Formula, System, Functional, Remark, Result
amorphous In-Zn oxide (In:Zn = 1:2), "Zn atom (neighbours O at 1.92, 1.93 and 1.95 Å; nearest metal In at 2.86 Å; 1.81 Å from the defect) at an O vacancy with one H 2.4 Å away (charge 0; as H on metal; the missing O was bonded to 2 In and 1 Zn; the metals nearest to the vacant site are In at 1.8 Å, Zn at 1.8 Å, In at 2.4 Å, In at 3.1 Å and Zn at 3.7 Å)", r2SCAN, not checked against measurements; a learned potential made the glass; the isotropic part lacks core polarization; this form is never the stable one in HSE06, A_iso(⁶⁷Zn) 95.0 MHz; smallest-magnitude ⁶⁷Zn A-tensor principal component 83.0 MHz; principal value of A(⁶⁷Zn) with the second-largest magnitude 88.0 MHz; ⁶⁷Zn hyperfine tensor eigenvalue of greatest magnitude 113 MHz
a-SiO2 surface at a coverage of 4.1 OH/nm², "band of the symmetric Si-C stretch of CH3 bonded to Si (mixed with the motion of the slab's own bonds; one mode per cell) at the reacting site after the step O-H* + SiMe3(OEt) → O-SiMe2(OEt)* + CH4, 1.5 nm² supercell", rev-vdW-DF2, "not checked against measurements; one small patch, and a learned potential made the glass; the product may have lower forms; less sure, as it couples to atoms that were held", IR intensity per cell with the field normal to the surface 0.0 km/mol
"loss of one H atom from adsorbed CH3CH(CH3)OH to the Rh(111) surface, leaving CH3CH(CH2)OH* and H*, at a fluorine precoverage of 9.9 atoms per nm²", 1.01 nm² surface supercell, RPBE//rev-vdW-DF2, any barrier to entering the layer is left out, transition-state energy referenced to the vapour-phase reactant 0.80 eV
single N atom adsorbed on monolayer MoSe2, -, r2SCAN+rVV10, "the adatom is metastable, as it's lower once it enters or rearranges the surface", shortest adatom–Mo bond length at the global-minimum site 2.01 Å; zad − z_top(clean) at the lowest-energy site -1.66 Å; Bader charge at the lowest-energy site -1.05 e; adatom spin moment magnitude (Hirshfeld) at the preferred adsorption site 0.54 Bohr magnetons